Simulation summary

## dissociative electron attachment to gas-phase CH2FCF3 forming CH2F⁻ and CF3, parent molecule: 1,1,1,2-tetrafluoroethane
r²SCAN-D4//ωB97X-D3(BJ) results
remark: not checked against measurements
minimum energy thermochemically required for the reaction at 0 K: 3.80 eV

## reaction AsF2(g) + e⁻ → AsF⁺(g) + F⁻(g) + e⁻
B2GP-PLYP-D3(BJ)//ωB97X-D3(BJ) results
remark: not checked against measurements
minimum energy thermochemically required for the reaction at 0 K: 10.46 eV

## gas-phase dissociative electron attachment e⁻ + Ga(CH2Ph)Cl2 → Ga(CH2Ph)Cl⁻ + Cl
PBE0-D3(BJ)//ωB97X-D3(BJ) results
remark: not checked against measurements
minimum energy thermochemically required for the reaction at 0 K: 2.07 eV

## the gas-phase ion-pair formation e⁻ + RhCl2(NH2) → RhCl(NH2)⁺ + Cl⁻ + e⁻
r²SCAN-D4//ωB97X-D3(BJ) results
remark: not checked against measurements; a ground state's spin is unsure
minimum energy thermochemically required for the reaction at 0 K: 8.04 eV

## gas-phase dissociative electron attachment e⁻ + InMe(acac) → In(acac)⁻ + CH3, acac: acetylacetonato
r²SCAN-D4//ωB97X-D3(BJ) results
remark: not checked against measurements
minimum energy thermochemically required for the reaction at 0 K: 0.53 eV

## gas-phase ion-pair formation e⁻ + CH2SiMe3 → CH3Si(CH2)CH3⁺ + CH3⁻ + e⁻, parent molecule: trimethylsilylmethyl radical
B2GP-PLYP-D3(BJ)//ωB97X-D3(BJ) results
remark: not checked against measurements
minimum energy thermochemically required for the reaction at 0 K: 9.93 eV

## gas-phase EI fragmentation SiHCl2I + e⁻ → [SiHCl2]⁺ + I + 2e⁻
CCSD(T)//ωB97X-D3(BJ) results
remark: not checked against measurements
minimum energy thermochemically required for the reaction at 0 K: 10.88 eV

## gas-phase dissociative ionization e⁻ + Mg(NH2)(NEtMe) → Mg(NH2)⁺ + NEtMe + 2 e⁻
ωB97M-V//ωB97X-D3(BJ) results
remark: not checked against measurements
minimum energy thermochemically required for the reaction at 0 K: 10.00 eV

## reaction NbO(OH)3(g) + e⁻ → Nb(OH)3⁺(g) + O⁻(g) + e⁻
B2GP-PLYP-D3(BJ)//ωB97X-D3(BJ) results
remark: not checked against measurements
minimum energy thermochemically required for the reaction at 0 K: 12.88 eV

## the gas-phase dissociative electron attachment e⁻ + SiEt(NMe2)3 → Si(NMe2)3⁻ + C2H5
r²SCAN-D4//ωB97X-D3(BJ) results
remark: not checked against measurements
minimum energy thermochemically required for the reaction at 0 K: 2.47 eV

## reaction IrCl(CO)(g) + e⁻ → Ir(CO)⁺(g) + Cl⁻(g) + e⁻
r²SCAN-D4//ωB97X-D3(BJ) results
remark: not checked against measurements
minimum energy thermochemically required for the reaction at 0 K: 8.68 eV

## CO⁺ + Fe(C4H6)(CO) + 2e⁻ fragmentation channel of gas-phase Fe(C4H6)(CO)2 under electron impact, ligand: butadiene
r²SCAN-D4//ωB97X-D3(BJ) results
remark: not checked against measurements; a ground state's spin is unsure
minimum energy thermochemically required for the reaction at 0 K: 15.38 eV

## reaction RuBr2(CO)2(g) + e⁻ → RuBr(CO)2⁺(g) + Br⁻(g) + e⁻
CCSD(T)//ωB97X-D3(BJ) results
remark: not checked against measurements
minimum energy thermochemically required for the reaction at 0 K: 7.84 eV

## reaction Mn2(CO)10(g) + e⁻ → Mn(CO)5⁺(g) + Mn(CO)5⁻(g) + e⁻
PBE0-D3(BJ)//ωB97X-D3(BJ) results
remark: not checked against measurements
minimum energy thermochemically required for the reaction at 0 K: 6.69 eV

## the gas-phase dissociative electron attachment e⁻ + SnH(NMe2) → SnH + NMe2⁻
r²SCAN-D4//ωB97X-D3(BJ) results
remark: not checked against measurements
minimum energy thermochemically required for the reaction at 0 K: 2.15 eV

## gas-phase ion-pair formation e⁻ + Sn(OMe)4 → Sn(OMe)3⁻ + OCH3⁺ (rearranged) + e⁻
r²SCAN-D4//ωB97X-D3(BJ) results
remark: not checked against measurements
minimum energy thermochemically required for the reaction at 0 K: 7.26 eV

## gas-phase dissociative ionization e⁻ + PtHMe3 → PtHMe2⁺ + CH3 + 2 e⁻
PBE0-D3(BJ)//ωB97X-D3(BJ) results
remark: not checked against measurements
minimum energy thermochemically required for the reaction at 0 K: 8.66 eV

## the gas-phase ion-pair formation e⁻ + InH2I → InHI⁺ + H⁻ + e⁻
PBE0-D3(BJ)//ωB97X-D3(BJ) results
remark: not checked against measurements
minimum energy thermochemically required for the reaction at 0 K: 9.24 eV

## loss of F⁻ from PF4 on gas-phase electron attachment to leave neutral PF3
r²SCAN-D4//ωB97X-D3(BJ) results
remark: not checked against measurements
minimum energy thermochemically required for the reaction at 0 K: -0.57 eV

## H-loss channel forming CN⁻ in DEA to gaseous HCN, parent molecule: hydrogen cyanide
r²SCAN-D4//ωB97X-D3(BJ) results
remark: not checked against measurements
minimum energy thermochemically required for the reaction at 0 K: 1.53 eV

## the gas-phase dissociative electron attachment e⁻ + CoF(CO) → CoF⁻ + CO
ωB97M-V//ωB97X-D3(BJ) results
remark: not checked against measurements
minimum energy thermochemically required for the reaction at 0 K: 0.24 eV

## gas-phase ion-pair formation e⁻ + SiMe2Br2 → SiMe2Br⁺ + Br⁻ + e⁻
PBE0-D3(BJ)//ωB97X-D3(BJ) results
remark: not checked against measurements
minimum energy thermochemically required for the reaction at 0 K: 7.54 eV

## the gas-phase dissociative ionization e⁻ + SbO2Br → SbOBr⁺ + O + 2 e⁻
B2GP-PLYP-D3(BJ)//ωB97X-D3(BJ) results
remark: not checked against measurements
minimum energy thermochemically required for the reaction at 0 K: 12.15 eV

## gas-phase dissociative electron attachment e⁻ + i-C3F7CN → CF3CF(CF2)CN⁻ (much stretched) + F, parent molecule: heptafluoroisobutyronitrile
r²SCAN-D4//ωB97X-D3(BJ) results
remark: not checked against measurements
minimum energy thermochemically required for the reaction at 0 K: 2.37 eV

## dissociative electron ionisation of an isolated C2F5CH=CH2 molecule into CH2CHCF2CF2⁺, atomic fluorine and 2 outgoing electrons, parent molecule: 3,3,4,4,4-pentafluoro-1-butene
PBE0-D3(BJ)//ωB97X-D3(BJ) results
minimum energy thermochemically required for the reaction at 0 K: 13.50 eV

## gas-phase ion-pair formation e⁻ + GaMe(OSiMe3) → Ga(OSiMe3)⁺ + CH3⁻ + e⁻
ωB97M-V//ωB97X-D3(BJ) results
remark: not checked against measurements
minimum energy thermochemically required for the reaction at 0 K: 9.51 eV

## the gas-phase dissociative electron attachment e⁻ + n-Si4H10 → SiH3SiH2SiH2 + SiH3⁻, parent molecule: tetrasilane
ωB97M-V//ωB97X-D3(BJ) results
remark: not checked against measurements
minimum energy thermochemically required for the reaction at 0 K: 1.76 eV

## the gas-phase dissociative ionization e⁻ + Hf(NH2)(NMe2)2 → Hf(NMe2)2 + NH2⁺ + 2 e⁻
B2GP-PLYP-D3(BJ)//ωB97X-D3(BJ) results
remark: not checked against measurements
minimum energy thermochemically required for the reaction at 0 K: 15.34 eV

## loss of Cl⁻ from SiHFCl on gas-phase electron attachment to leave neutral SiHF
CCSD(T)//ωB97X-D3(BJ) results
remark: not checked against measurements
minimum energy thermochemically required for the reaction at 0 K: -0.20 eV

## electron-capture-induced dissociation of vapor-phase Sn(OAc) into OAc and Sn⁻
CCSD(T)//ωB97X-D3(BJ) results
remark: not checked against measurements
minimum energy thermochemically required for the reaction at 0 K: 2.86 eV

## the gas-phase dissociative ionization e⁻ + TiO(OH)2 → TiO(OH) + OH⁺ + 2 e⁻
B2GP-PLYP-D3(BJ)//ωB97X-D3(BJ) results
remark: not checked against measurements
minimum energy thermochemically required for the reaction at 0 K: 18.34 eV

## gas-phase dissociative ionization e⁻ + Co(CO)(NO)(CNMe) → Co(CO)(NO) + CNMe⁺ + 2 e⁻, CNMe: methyl isocyanide
ωB97M-V//ωB97X-D3(BJ) results
remark: not checked against measurements; spin-contaminated
minimum energy thermochemically required for the reaction at 0 K: 12.90 eV